Simulation summary

Crystal  System  Functional  Remark  Morse-estimated fundamental ν01 [1/cm]
hydroxylated (001) face of monoclinic-phase HfO2 with bridge-bonded OH at an areal density of 7.6 nm⁻²  band of the O-H stretch of hydrogen-bonded OH bonded to two Hf (the 2nd highest in wavenumber of 3 such; one mode per cell) at the reacting site before the step O-H* + (O)2HfCl2* → (O)3HfCl* + HCl (earlier: HfCl4 binds at O-H and loses Cl as HCl, then the grafted group loses Cl as HCl to another O-H; one surface proton had also moved), cell area 1.1 nm²  r²SCAN+rVV10  such values missed their lab check in r2SCAN+rVV10; rough for a hydrogen-bonded group  3065
β-Si3N4(0001) with 6.0 NH2 and 6.0 NH per nm²  band of the antisymmetric N-H stretch of weakly hydrogen-bonded NH2 bonded to Hf and Si (the lower in wavenumber of 2 such; one mode per cell) at the reacting site after the step N-H* + N-Hf(NH2)3* → (N)2Hf(NH2)2* + NH3 (earlier: HfCl4 binds at N-H and loses Cl as HCl, then NH3 replaces the grafted group's Cl with NH2, releasing HCl (three times)), 1.5 nm² cell  r²SCAN+rVV10  such values missed their lab check in r2SCAN+rVV10; the product may have lower forms; rough for a hydrogen-bonded group  3338
OH-terminated α-cristobalite SiO2(101) with 4.9 single Si-OH groups per nm²  band of the O-H stretch of weakly hydrogen-bonded OH bonded to Si (2 modes per cell) at the reacting site after the step Ta-O-H* + HfCl4 → Ta-O-HfCl3* + HCl (earlier: TaCl5 binds at O-H and loses Cl as HCl, then H2O replaces the grafted group's Cl with OH, releasing HCl (four times)), cell area 1.6 nm²  r²SCAN+rVV10  such values missed their lab check in r2SCAN+rVV10; the product may have lower forms; rough for a hydrogen-bonded group  3522